V4Ru4Ni5 (I4/m), (100) surface, 13.8 Å film by r2SCAN+rVV10 => work function 4.35 eV